Calculated properties

Ag_6 on unpassivated Si(100) p(2×2) (buckled-dimer reconstruction) (most stable cluster geometry obtained, surface reaction not included) was studied in GGA-PBEsol (remark: the same calculation in r2SCAN+rVV10 missed its lab check), where its excess energy per atom relative to the bulk metal equals 0.17 eV, its per-atom atomisation energy of the adsorbed cluster into gas-phase atoms, leaving the clean slab equals 2.92 eV, its fragmentation energy into adsorbed clusters of 4 and 2 atoms equals 0.64 eV and its fragmentation energy into adsorbed clusters of 3 and 3 atoms equals 1.16 eV.